When a (0 1 0) slab of MoGeO₄ (space group #65) (slab thickness = 10.1 Å) is calculated with GGA-PBE (remark: not the ground state), the maximum site-projected spin moment is 1.226 Bohr magnetons.
When a (112̄0) slab of Gd₂O₂Se (gadolinium oxyselenide) (space group #164) (slab thickness = 3.9 Å) is calculated with GGA-PBEsol, the maximum site-projected spin moment is 6.772 Bohr magnetons.
We ran r2SCAN+rVV10 on MnNbBr₆ (space group #162) and found that its maximum site-projected spin moment is 4.393 Bohr magnetons.
We ran r²SCAN on calcite-type chromium borate and found that its maximum site-projected spin moment is 2.475 Bohr magnetons.
We ran GGA-PBEsol on a neutral vacancy on the Al sublattice (site 3 of 3) in ordered Ga₀.₅Al₁.₅O₃ (space group #146) (simulation box of 40 atoms) and found that its maximum site-projected spin moment is 0.345 Bohr magnetons.
When a (1 0 0) slab of CrGeTe₂ (space group #58) (slab thickness = 6.8 Å) is calculated with GGA-PBE, the maximum site-projected spin moment is 3.356 Bohr magnetons.
We ran GGA-PBE on Li₄SbVO₆ (space group #5) and found that its maximum site-projected spin moment is 1.412 Bohr magnetons.
We ran WC on LaNdH₆ (space group #166) and found that its maximum site-projected spin moment is 3.170 Bohr magnetons.